Computed values

amorphous indium-gallium oxide (1:2 In:Ga), O atom (neighbours Ga at 1.83 Å (which has 4 O), Ga at 1.86 Å (4 O), Ga at 1.94 Å (3 O); 3.0 Å from the defect) at an O vacancy (charge 0; the missing O was bonded to 1 In and 2 Ga; nearest metals Ga at 1.6 Å, Ga at 1.7 Å, In at 2.2 Å, In at 3.3 Å and Ga at 3.5 Å); r2SCAN ΔSCF (remark: not checked against measurements; a learned potential made the glass); O 1s core-level binding energy shift relative to the O average in the defect-free film 0.29 eV
a-In–Ga–Zn–O with cation ratio In:Ga:Zn = 5:1:3, O atom (neighbours Ga at 1.81 Å (which has 4 O), Zn at 1.92 Å (4 O), In at 2.11 Å (5 O); 2.8 Å from the defect) at an O vacancy (charge 0; the missing O was bonded to 2 In, 1 Ga and 1 Zn; nearest metals Ga at 1.8 Å, In at 2.1 Å, In at 2.1 Å, Zn at 2.5 Å and Ga at 3.5 Å); HSE06 ΔSCF on r2SCAN geometries (remark: not checked against measurements; a learned potential made the glass); O 1s core-level binding energy shift relative to the O average in the defect-free film 0.34 eV
SiO2 layer on the (111) surface of silicon, O atom (bonded to 2 Si at 1.62 Å with an angle of 148°; 2.5 Å from the defect's centre; 1.0 Å into the amorphous SiO2 from the interface) at interstitial H (charge +1; 0.7 Å into the Si from the interface) in a stack; r2SCAN ΔSCF on HSE06 geometries (remark: atoms' shifts narrowly missed their lab check; one small model of the interface); O 1s chemical shift from the average binding energy in the bulk-like region of the amorphous SiO2 in the absence of the defect -0.14 eV
(110) surface of molybdenum with a 2×1 superstructure of oxygen in threefold hollows at half-monolayer coverage, O atom (in C8H8O2Ru; bonded to C, and to 2 Mo of the surface) of reacted tricarbonyl(1,3-cyclohexadiene)ruthenium (split into C8H8O2Ru (on Mo and O) and CO (on Mo)), 0.89 nm⁻² coverage; r2SCAN ΔSCF on r2SCAN+rVV10 geometries (remark: not checked against measurements; other products may be lower); core-level O 1s binding-energy shift (relative to O bonded to C in gaseous Ru(chd)(CO)3, after adding the adsorbate-free surface's work function) -2.39 eV; initial-state part of the O 1s shift (relative to O bonded to C in gaseous Ru(chd)(CO)3, after adding the adsorbate-free surface's work function) 0.57 eV; final-state (screening) part of the O 1s shift (relative to O bonded to C in gaseous Ru(chd)(CO)3, after adding the adsorbate-free surface's work function) -2.96 eV
baddeleyite-type HfO2, Ir_{Hf} center, charge -1, atom: O with 3 Hf at 2.06 to 2.11 Å, 2.9 Å from the defect; r2SCAN ΔSCF (remark: such values missed their lab check); O 1s binding energy shift with respect to the corresponding site in the pristine bulk -0.96 eV; O 1s XPS chemical shift vs. the mean of all oxygen sites in the defect-free crystal -0.71 eV; O 1s initial-state CLS vs. the equivalent site in defect-free bulk -0.93 eV; final-state contribution to the O 1s core-level shift relative to the same site in the perfect crystal -0.03 eV
amorphous indium-gallium oxide (3:1 In:Ga), O atom (of a hydroxyl; neighbours In at 2.23 Å (which has 6 O), In at 2.25 Å (6 O), In at 2.36 Å (6 O); H at 0.989 Å; 0.99 Å from the defect) at interstitial H (charge +1; as a hydroxyl; nearest metals In at 2.6 Å, In at 2.7 Å, In at 2.8 Å, In at 2.9 Å and In at 3.0 Å); LAK ΔSCF on r2SCAN geometries (remark: a learned potential made the glass; includes a lasting rearrangement of the glass; without the cell's charged background, about 0.2 eV higher per unit of positive charge); O 1s core-level binding energy shift relative to the O average in the defect-free film 1.29 eV
amorphous indium-zinc oxide (2:1 In:Zn), O atom (neighbours In at 2.09 Å (which has 4 O), In at 2.18 Å (5 O), In at 2.21 Å (6 O), In at 2.26 Å (5 O); 2.44 Å from the defect) at an O vacancy holding one H (charge +1; as H on metal; the missing O was bonded to 4 In; nearest metals In at 2.1 Å, In at 2.2 Å, In at 2.6 Å, In at 3.0 Å and In at 3.5 Å); r2SCAN ΔSCF (remark: not checked against measurements; a learned potential made the glass; without the cell's charged background, about 0.2 eV higher per unit of positive charge); O 1s core-level binding energy shift relative to the O average in the defect-free film 0.57 eV
pristine Rh(111), O atom (bonded to H and C) of intact adsorbed acetic acid, 1.01 nm⁻² coverage; r2SCAN ΔSCF on r2SCAN+rVV10 geometries (remark: not checked against measurements); XPS chemical shift of O 1s vs. O bonded to H and C in the free AcOH molecule, corrected by adding the adsorbate-free surface's work function -1.85 eV; initial-state part of the O 1s shift (relative to O bonded to H and C in gaseous AcOH, after adding the adsorbate-free surface's work function) 1.24 eV; final-state (screening) part of the O 1s shift (relative to O bonded to H and C in gaseous AcOH, after adding the adsorbate-free surface's work function) -3.09 eV
amorphous In-Ga-Zn oxide (In:Ga:Zn = 2:1:3), O atom (of a hydroxyl; neighbours Zn at 2.00 Å (which has 4 O), In at 2.14 Å (5 O), In at 2.15 Å (5 O); H at 0.980 Å; 0.98 Å from the defect) at an O vacancy holding two H (charge +2; as one H on metal and a hydroxyl; the missing O was bonded to 1 In and 3 Zn; nearest metals Zn at 1.7 Å, Zn at 2.2 Å, Zn at 2.2 Å, In at 2.5 Å and Zn at 3.0 Å); r2SCAN ΔSCF (remark: a learned potential made the glass; without the cell's charged background, about 0.2 eV higher per unit of positive charge); O 1s core-level binding energy shift relative to the O average in the defect-free film 1.99 eV
a-InGaZnO4 functionalized with OH at 6.9 groups/nm², O atom (bonded to C, and to Ga of the surface) of intact adsorbed HCOOH, 0.86 nm⁻² coverage; HSE06 ΔSCF on r2SCAN+rVV10 geometries (remark: not checked against measurements; one small patch, and a learned potential made the glass; the surface is metastable, as it has a lower form); O 1s binding energy shift relative to O bonded to C in gas-phase HCOOH -1.49 eV
amorphous Al2O3 on an amorphous InGa3Zn2O8 substrate, O atom (bonded to 1 H at 0.96 Å, 1 Ga at 1.95 Å and 1 Zn at 2.06 Å; bonded to the added H; 1.6 Å into the amorphous InGa3Zn2O8 from the interface) at an O vacancy with added 2 H (charge +2; 0.9 Å into the amorphous InGa3Zn2O8 from the interface) in a stack; PBEsol ΔSCF on HSE06 geometries (remark: atoms' shifts narrowly missed their lab check; one small model of the interface; includes a wider rearrangement of the stack); XPS binding-energy shift of O 1s from the same atom's defect-free value 1.74 eV; initial-state O 1s binding energy shift relative to the same atom in the defect-free structure 1.16 eV; final-state relaxation contribution to the O 1s BE shift vs. the same atom with no defect 0.58 eV
amorphous gallium-zinc oxide (1:1 Ga:Zn), O atom (of those within 4 Å) whose 1s level changes most at an O vacancy (charge +2); HSE06 ΔSCF on r2SCAN geometries (remark: not checked against measurements; a learned potential made the glass; without the cell's charged background, about 0.2 eV higher per unit of positive charge; some sites include a lasting rearrangement of the glass); O 1s XPS binding-energy shift from the element's mean in the defect-free film (8-site average) 0.64 eV; O 1s core-level shift (CLS) from the mean O 1s BE of the defect-free film, minimum across 8 sites -1.06 eV; ΔBE(O 1s) relative to the O mean in the defect-free film (max of 8 sites) 1.43 eV
a-In–Ga–Zn–O with cation ratio In:Ga:Zn = 3:1:2, O atom (neighbours In at 2.05 Å (which has 5 O), In at 2.08 Å (5 O), In at 2.20 Å (6 O); 2.98 Å from the defect) at an O vacancy (charge +2; the missing O was bonded to 1 In, 1 Ga and 2 Zn; nearest metals Zn at 2.0 Å, Zn at 2.3 Å, In at 2.6 Å, Ga at 2.6 Å and In at 3.3 Å); LAK ΔSCF on r2SCAN geometries (remark: not checked against measurements; a learned potential made the glass; without the cell's charged background, about 0.2 eV higher per unit of positive charge); O 1s core-level binding energy shift relative to the O average in the defect-free film -0.46 eV
amorphous ZrO2 on an amorphous Al2O3 substrate, O atom (bonded to 2 Al at 1.74 to 1.77 Å with an angle of 112°; 4.7 Å into the amorphous Al2O3 from the interface) in a stack; PBEsol ΔSCF on HSE06 geometries (remark: atoms' shifts narrowly missed their lab check; one small model of the interface; includes this model's interface dipole); ΔE_B(O 1s) referenced to the average line position inside the a-ZrO2 layer 0.34 eV; initial-state component of the oxygen 1s chemical shift from the mean peak position inside the amorphous ZrO2 -0.63 eV; final-state contribution to the O 1s core-level shift relative to the mean line inside the amorphous ZrO2 0.97 eV
α-cristobalite SiO2(101) with 4.9 single silanols per nm², O atom (in C8H12HfNO2; bonded to C and Hf; accepting an H bond from O; one of 2 alike) of the adsorbed product of the step O-Hf(C5H5)(NMe2)2* + HCOOH → O-Hf(C5H5)(NMe2)(O2CH)* + HNMe2 (earlier: HfCp(NMe2)3 binds at O-H and loses NMe2 as HNMe2), coverage 0.61 per nm²; PBEsol ΔSCF on r2SCAN+rVV10 geometries (remark: not checked against measurements; the product may have lower forms); O 1s binding energy shift relative to O bonded to C in gas-phase HCOOH -0.92 eV
Ru(0001), with a quarter layer of O in hcp hollows (2×2), O atom (bonded to S, and to Ru of the surface) of intact adsorbed MeSO3H, coverage 0.99 per nm²; RPBE ΔSCF on r2SCAN+rVV10 geometries (remark: not checked against measurements; at best metastable, as a reacted form is lower); core-level O 1s binding-energy shift (relative to O bonded to S in gaseous MeSO3H, after adding the adsorbate-free surface's work function) -1.29 eV
amorphous HfO2 on an amorphous Al2O3 substrate, O atom (bonded to 3 Al at 1.78 to 1.91 Å; 5.5 Å into the amorphous Al2O3 from the interface) in a stack; PBEsol ΔSCF on HSE06 geometries (remark: atoms' shifts narrowly missed their lab check; one small model of the interface; the band offset between the layers probably has the wrong sign); ΔE_B(O 1s) referenced to the average line position inside the a-HfO2 layer 0.85 eV; initial-state component of the oxygen 1s chemical shift from the mean peak position inside the amorphous HfO2 -0.13 eV; final-state contribution to the O 1s core-level shift relative to the mean line inside the amorphous HfO2 0.98 eV
amorphous Ga-Zn oxide (Ga:Zn = 5:1), O atom (neighbours Ga at 1.91 Å (which has 5 O), Ga at 1.92 Å (5 O), Zn at 2.02 Å (5 O); 2.94 Å from the defect) at an O vacancy (charge 0; the missing O was bonded to 2 Ga and 2 Zn; nearest metals Ga at 1.5 Å, Ga at 1.7 Å, Zn at 2.5 Å, Zn at 2.6 Å and Ga at 3.3 Å); LAK ΔSCF on r2SCAN geometries (remark: not checked against measurements; a learned potential made the glass); O 1s core-level binding energy shift relative to the O average in the defect-free film -0.52 eV
relaxed-Si0.5Ge0.5(001)/SiO2 heterostructure, O atom (bonded to 2 Si at 1.61 to 1.69 Å with an angle of 117°; 3.0 Å from the defect's centre; 0.4 Å into the amorphous SiO2 from the interface) at a Ge dangling bond (backed by two Si and one Ge) (charge -1; 1.0 Å into the Si0.5Ge0.5 from the interface) in a stack; r2SCAN ΔSCF on HSE06 geometries (remark: atoms' shifts narrowly missed their lab check; one small model of the interface; the alloy is an ordered stand-in); O 1s chemical shift from the average binding energy in the bulk-like region of the amorphous SiO2 in the absence of the defect -1.91 eV
a-In–Ga–Zn–O with cation ratio In:Ga:Zn = 2:1:2, O atom (neighbours Ga at 1.81 Å (which has 4 O), In at 2.01 Å (4 O), Zn at 2.02 Å (4 O); 1.88 Å from the defect) at an O vacancy (charge +2; the missing O was bonded to 2 In, 1 Ga and 1 Zn; nearest metals Ga at 2.1 Å, Zn at 2.4 Å, In at 2.4 Å, In at 2.6 Å and Ga at 3.2 Å); HSE06 ΔSCF on r2SCAN geometries (remark: not checked against measurements; a learned potential made the glass; without the cell's charged background, about 0.2 eV higher per unit of positive charge); O 1s core-level binding energy shift relative to the O average in the defect-free film 0.92 eV
Al2O3/GaN(0001), O atom (bonded to 3 Al at 1.81 to 1.94 Å; 2.1 Å from the defect's centre; 4.7 Å into the amorphous Al2O3 from the interface at the Ga face (0001) of GaN) at an O vacancy (charge 0; 4.8 Å into the amorphous Al2O3 from the interface at the Ga face (0001) of GaN) in a stack; PBEsol ΔSCF on HSE06 geometries (remark: atoms' shifts narrowly missed their lab check; one small model of the interface; the glass has partly ordered); O 1s chemical shift from the average binding energy in the bulk-like region of the amorphous Al2O3 in the absence of the defect 0.01 eV; initial-state part of ΔE_B(O 1s) w.r.t. the mean E_B of interior sites in amorphous Al2O3 with the defect absent 0.47 eV; final-state contribution to the O 1s core-level shift relative to the mean line inside defect-free amorphous Al2O3 -0.46 eV
amorphous Al2O3 on an amorphous SiO2 substrate, O atom (bonded to 2 Si at 1.55 to 1.68 Å with an angle of 146°; 2.4 Å from the defect's centre; 6.4 Å into the amorphous SiO2 from the interface) at an O vacancy (charge +2; 5.9 Å into the amorphous SiO2 from the interface) in a stack; HSE06 ΔSCF (remark: atoms' shifts narrowly missed their lab check; one small model of the interface; includes this model's interface dipole); O 1s chemical shift from the average binding energy in the bulk-like region of the amorphous Al2O3 in the absence of the defect 4.02 eV
a-In–Ga–Zn–O with cation ratio In:Ga:Zn = 1:3:6, O atom (neighbours Ga at 1.84 Å (which has 4 O), Ga at 1.87 Å (4 O), In at 2.09 Å (5 O)), undefected host, quenched structure no. 2; HSE06 ΔSCF on r2SCAN geometries (remark: not checked against measurements; a learned potential made the glass); O 1s core-level binding energy shift relative to the O average in the defect-free film 0.73 eV
c-Si, (S_{Si}–O_{i}) defect complex, charge 0, atom: O with 2 Si at 1.65 to 1.70 Å, part of the defect; HSE06 ΔSCF on r2SCAN geometries (remark: such values missed their lab check; one k-point can split like atoms by about 0.3 eV); O 1s core-level shift with respect to the oxygen interstitial in the 0 charge state -0.17 eV
am-In2O3, O atom (of a hydroxyl; neighbours In at 2.23 Å (which has 6 O), In at 2.28 Å (6 O), In at 2.29 Å (6 O); H at 0.986 Å; 0.99 Å from the defect) at interstitial H (charge +1; as a hydroxyl; nearest metals In at 2.9 Å, In at 2.9 Å, In at 2.9 Å, In at 3.1 Å and In at 3.1 Å); HSE06 ΔSCF on r2SCAN geometries (remark: a learned potential made the glass; without the cell's charged background, about 0.2 eV higher per unit of positive charge); O 1s core-level binding energy shift relative to the O average in the defect-free film 1.89 eV
hydroxyl-terminated hexagonal La2O3(0001) with a surface OH density of 10.0 nm⁻², O atom (in CH3O3S; bonded to S; accepting an H bond from O) of the adsorbed product of the step OH* + MeSO3H → O3SMe* + H2O, 0.83 nm⁻² coverage; r2SCAN ΔSCF on r2SCAN+rVV10 geometries (remark: its lab check passed, but had no case like this; one of several forms of this termination; the surface is metastable, as it has a lower form; the substrate's O line converged slowly; the product may have lower forms; a little less sure, as it converged slowly); ΔBE(O 1s) vs. the substrate peak 4.02 eV; final-state contribution to the O 1s core-level shift relative to the substrate peak 1.73 eV
amorphous indium-zinc oxide (1:3 In:Zn), O atom (neighbours Zn at 1.92 Å (which has 4 O), In at 2.23 Å (6 O), In at 2.24 Å (5 O), In at 2.38 Å (6 O)), undefected host, quenched structure no. 2; LAK ΔSCF on r2SCAN geometries (remark: not checked against measurements; a learned potential made the glass); O 1s core-level binding energy shift relative to the O average in the defect-free film -0.03 eV
ordered Hf0.5Zr0.5O2 (Pc), (F_{O}–H_{i}) defect complex, polar orthorhombic phase, Hf and Zr in alternate (001) planes, charge -2, on the O site with 2 Zr at 2.04 to 2.16 Å and 1 Hf at 2.13 Å, atom: O with 2 Hf at 2.05 to 2.14 Å and 2 Zr at 2.06 to 2.88 Å, 2.7 Å from the defect; r2SCAN ΔSCF (remark: such values missed their lab check); O 1s binding energy shift with respect to the corresponding site in the pristine bulk -0.66 eV; O 1s XPS chemical shift vs. the mean of all oxygen sites in the defect-free crystal -0.45 eV; O 1s initial-state CLS vs. the equivalent site in defect-free bulk -0.66 eV; final-state contribution to the O 1s core-level shift relative to the same site in the perfect crystal 0.00 eV
amorphous indium-gallium oxide (2:1 In:Ga), O atom (of those within 4 Å) whose 1s level changes most at an O vacancy (charge +2); r2SCAN ΔSCF (remark: not checked against measurements; a learned potential made the glass; without the cell's charged background, about 0.2 eV higher per unit of positive charge; some sites aren't minima in HSE06; some sites include a lasting rearrangement of the glass); O 1s XPS binding-energy shift from the element's mean in the defect-free film (7-site average) 0.60 eV; O 1s core-level shift (CLS) from the mean O 1s BE of the defect-free film, minimum across 7 sites 0.12 eV; ΔBE(O 1s) relative to the O mean in the defect-free film (max of 7 sites) 1.27 eV
rutile SnO2 (P42/mnm), N on O's site, charge -1, atom: O with 3 Sn at 2.01 to 2.10 Å, 2.7 Å from the defect; r2SCAN ΔSCF (remark: such values missed their lab check); O 1s core-level shift relative to the perfect crystal -0.76 eV; initial-state O 1s binding-energy shift with respect to the pristine crystal -0.73 eV; screening contribution to the O 1s binding-energy shift with respect to the pristine crystal -0.03 eV
monoclinic ZrO2, Ag_{Zr} center, charge -1, atom: O with 3 Zr at 2.05 to 2.18 Å, 3.0 Å from the defect; HSE06 ΔSCF on r2SCAN geometries (remark: such values missed their lab check); O 1s binding energy shift with respect to the corresponding site in the pristine bulk -0.96 eV; O 1s XPS chemical shift vs. the mean of all oxygen sites in the defect-free crystal -0.71 eV
β-Ga2O3 (C2/m), (C_{O}–N_{O}) defect complex, charge +3, on the O site with 3 Ga at 1.84 to 1.94 Å, atom: O with 1 C at 1.38 Å and 2 Ga at 2.05 Å, 1.4 Å from the defect; r2SCAN ΔSCF (remark: such values missed their lab check); O 1s binding energy shift with respect to the corresponding site in the pristine bulk 2.88 eV; O 1s XPS chemical shift vs. the mean of all oxygen sites in the defect-free crystal 2.65 eV; O 1s initial-state CLS vs. the equivalent site in defect-free bulk 2.93 eV; final-state contribution to the O 1s core-level shift relative to the same site in the perfect crystal -0.05 eV